* reactant complex of the gas-phase insertion MoH2(EtCp)2 + SiH2 → MoH(EtCp)2(SiH3), total electron spin 0: PW6B95-D3(BJ)//ωB97X-D3(BJ) (remark: not checked against measurements) H − H(separated reactants) at 298 K -126.2 kJ mol⁻¹
* an intermediate of the gas-phase ligand exchange ScCp2Cl + AlCl3 → ScCpCl2 + AlCpCl2, singlet, with both the old and the new bonds: r²SCAN-D4//ωB97X-D3(BJ) (remark: not checked against measurements) H − H(separated reactants) at 298 K -83.2 kJ mol⁻¹
* reactant complex (RC) for the insertion reaction WBr5 + SiHCl → W(SiHBrCl)Br4 in the gas phase, doublet state: r²SCAN-D4//ωB97X-D3(BJ) (remark: not checked against measurements; strong spin-orbit coupling is left out) H − H(separated reactants) at 298 K -123.8 kJ mol⁻¹
* reactant complex of the gas-phase ligand exchange Ni(tmeda)Cl2 + SiH3N(CH3)2 → Ni(N(CH3)2)(tmeda)Cl + SiH3Cl, triplet; tmeda: tetramethylethylenediamine: r²SCAN-D4//ωB97X-D3(BJ) (remark: not checked against measurements) H − H(separated reactants) at 298 K -35.0 kJ mol⁻¹
* encounter complex in the gas-phase protolytic reaction of Ti(CH3)(NH2)Cl2 with NH3 yielding Ti(CH3)(NH2)2Cl and HCl, total electron spin 0: ωB97M-V//ωB97X-D3(BJ) (remark: not checked against measurements) H − H(separated reactants) at 298 K -58.0 kJ mol⁻¹
* encounter complex in the gas-phase protolytic reaction of Ti(CH3)Cl3 with N2H4 yielding Ti(NH2NH)Cl3 and CH4, total electron spin 0: r²SCAN-D4//ωB97X-D3(BJ) (remark: not checked against measurements) H − H(separated reactants) at 298 K -72.3 kJ mol⁻¹
* reactant adduct in the vapor-phase ligand-exchange step Ta(CH3)3Cl2 + Ga(CH3)3 → Ta(CH3)4Cl + Ga(CH3)2Cl, total electron spin 0: PW6B95-D3(BJ)//ωB97X-D3(BJ) (remark: not checked against measurements) H − H(separated reactants) at 298 K 6.3 kJ mol⁻¹
* reactant complex of the gas-phase oxidative addition Rh(MeCp) + CH3OH → RhH(CH3O)(MeCp), spin triplet: PBE0-D3(BJ)//ωB97X-D3(BJ) (remark: not checked against measurements) H − H(separated reactants) at 298 K -62.0 kJ mol⁻¹
* encounter complex in the gas-phase protolytic reaction of W(CH3)4(NH2)2 with NH3 yielding W(CH3)3(NH2)3 and CH4, total electron spin 0: r²SCAN-D4//ωB97X-D3(BJ) (remark: not checked against measurements) H − H(separated reactants) at 298 K -36.8 kJ mol⁻¹
* product complex of the gas-phase ligand exchange WH2Cp2 + BCl3 → WHCp2Cl + BHCl2, total electron spin 0: PBE0-D3(BJ)//ωB97X-D3(BJ) (remark: not checked against measurements) H − H(separated reactants) at 298 K -46.4 kJ mol⁻¹
* product complex for the gas-phase ligand-exchange reaction GaF3 + Ga(CH3)3 → Ga(CH3)F2 + Ga(CH3)2F, total electron spin 0: ωB97M-V//ωB97X-D3(BJ) (remark: not checked against measurements) H − H(separated reactants) at 298 K -248.7 kJ mol⁻¹
* the reactant complex of the gas-phase protolysis WO(NH2)3Cl + NH3 → WO(NH2)4 + HCl, singlet: ωB97M-V//ωB97X-D3(BJ) (remark: not checked against measurements) H − H(separated reactants) at 298 K -30.4 kJ mol⁻¹
* product complex for the gas-phase protonolysis reaction NiCl2 + HI → NiClI + HCl, spin triplet: PBE0-D3(BJ)//ωB97X-D3(BJ) (remark: not checked against measurements) H − H(separated reactants) at 298 K -57.8 kJ mol⁻¹
* ligand-transfer intermediate in the gas-phase reaction CuI + AlH(CH3)2 → CuH + Al(CH3)2I, on the singlet surface, new bonds made with the old ones still present: PW6B95-D3(BJ)//ωB97X-D3(BJ) (remark: not checked against measurements) H − H(separated reactants) at 298 K -163.8 kJ mol⁻¹
* product complex for the gas-phase ligand-exchange reaction GeH4 + AlI3 → GeH3I + AlHI2, total electron spin 0: PBE0-D3(BJ)//ωB97X-D3(BJ) (remark: not checked against measurements) H − H(separated reactants) at 298 K 17.3 kJ mol⁻¹
* encounter complex in the gas-phase protolytic reaction of MoCl4 with PH3 yielding Mo(PH2)Cl3 and HCl, spin triplet: r²SCAN-D4//ωB97X-D3(BJ) (remark: not checked against measurements) H − H(separated reactants) at 298 K -63.2 kJ mol⁻¹
* intermediate of the gas-phase ligand exchange NiCp(NO) + Al(CH3)3 → Ni(CH3)(NO) + Al(CH3)2Cp, on the singlet surface, new bonds made with the old ones still present: ωB97M-V//ωB97X-D3(BJ) (remark: not checked against measurements; spin-contaminated) H − H(separated reactants) at 298 K -0.4 kJ mol⁻¹
* complex formed between Al(C2H5)3 and CF3 prior to the gas-phase abstraction yielding Al(C2H4)(C2H5)2 and CHF3, doublet state: PW6B95-D3(BJ)//ωB97X-D3(BJ) (remark: not checked against measurements) H − H(separated reactants) at 298 K -9.4 kJ mol⁻¹
* the reactant complex of the gas-phase protolysis TaCl5 + CH3CH2OH → Ta(CH3CH2O)Cl4 + HCl, singlet: PBE0-D3(BJ)//ωB97X-D3(BJ) (remark: not checked against measurements) H − H(separated reactants) at 298 K -86.1 kJ mol⁻¹
* reactant complex of the gas-phase ligand exchange MoO2(acac)2 + SiH2I2 → MoO2(acac)I + SiH2IOC(CH3)(CHC(CH3)(O)), singlet; acac: acetylacetonate: ωB97M-V//ωB97X-D3(BJ) (remark: not checked against measurements) H − H(separated reactants) at 298 K -30.0 kJ mol⁻¹
* encounter complex in the gas-phase protolytic reaction of BBr2NH2 with NH3 yielding BBr(NH2)2 and HBr, total electron spin 0: ωB97M-V//ωB97X-D3(BJ) (remark: not checked against measurements) H − H(separated reactants) at 298 K -44.4 kJ mol⁻¹
* product complex of the gas-phase protolysis Pt(CH2CHCH2)2 + CH3C(O)OH → Pt(CH2CHCH2)(CH3C(O)O) + CH3CHCH2, total electron spin 0: PW6B95-D3(BJ)//ωB97X-D3(BJ) (remark: not checked against measurements) H − H(separated reactants) at 298 K -45.7 kJ mol⁻¹
* an intermediate of the gas-phase ligand exchange Co(acac)2 + BCl3 → Co(acac)Cl + BCl2OC(CH3)(CHC(CH3)(O)), quartet, with both the old and the new bonds; acac: acetylacetonate: PW6B95-D3(BJ)//ωB97X-D3(BJ) (remark: not checked against measurements) H − H(separated reactants) at 298 K -84.0 kJ mol⁻¹
* complex of Sc(N(CH3)2)2I with HN(CH3)2 formed in the gas-phase protolysis of Sc(N(CH3)2)3 by HI, total electron spin 0: PBE0-D3(BJ)//ωB97X-D3(BJ) (remark: not checked against measurements) H − H(separated reactants) at 298 K -261.1 kJ mol⁻¹
* product complex of the gas-phase abstraction Cu(dmap)2 + OH → Cu(CH3N(CH2)CH2CH(CH3)O)(dmap) + H2O, singlet; dmap: 1-dimethylamino-2-propoxide: ωB97M-V//ωB97X-D3(BJ) (remark: not checked against measurements) H − H(separated reactants) at 298 K -202.2 kJ mol⁻¹
* pre-reactive complex of the gas-phase protonolysis reaction MoO2Br2 + CH3C(O)OH -> MoO2(CH3C(O)O)Br + HBr, total electron spin 0: PW6B95-D3(BJ)//ωB97X-D3(BJ) (remark: not checked against measurements) H − H(separated reactants) at 298 K -36.0 kJ mol⁻¹
* reactant complex of the gas-phase ligand exchange Ti(N(CH3)2)2Cl2 + Zn(C2H5)2 → Ti(N(CH3)2)2(C2H5)Cl + Zn(C2H5)Cl, total electron spin 0: ωB97M-V//ωB97X-D3(BJ) (remark: not checked against measurements) H − H(separated reactants) at 298 K -32.9 kJ mol⁻¹
* product complex of the gas-phase protolysis Al(CH3CH(CH3)O)(CH3)2 + CH3OH → Al(CH3O)(CH3)2 + CH3CH(CH3)OH, total electron spin 0: r²SCAN-D4//ωB97X-D3(BJ) (remark: not checked against measurements) H − H(separated reactants) at 298 K -90.2 kJ mol⁻¹
* product complex for the gas-phase protonolysis reaction InHF2 + H2 → InH2F + HF, total electron spin 0: r²SCAN-D4//ωB97X-D3(BJ) (remark: not checked against measurements) H − H(separated reactants) at 298 K -21.3 kJ mol⁻¹
* the reactant complex of the gas-phase protolysis Ga(CH3)2(NH2) + NH3 → Ga(CH3)(NH2)2 + CH4, singlet: PW6B95-D3(BJ)//ωB97X-D3(BJ) (remark: not checked against measurements) H − H(separated reactants) at 298 K -53.8 kJ mol⁻¹
* reactant complex of the gas-phase abstraction Al(CH3CH(CH3)O)(CH3)2 + F → Al(CH3C(CH3)O)(CH3)2 + HF, doublet state: ωB97M-V//ωB97X-D3(BJ) (remark: not checked against measurements) H − H(separated reactants) at 298 K -339.4 kJ mol⁻¹
* the product complex of the gas-phase ligand exchange InCl3 + SiH(CH3)3 → InHCl2 + SiCl(CH3)3, singlet: PW6B95-D3(BJ)//ωB97X-D3(BJ) (remark: not checked against measurements) H − H(separated reactants) at 298 K -70.2 kJ mol⁻¹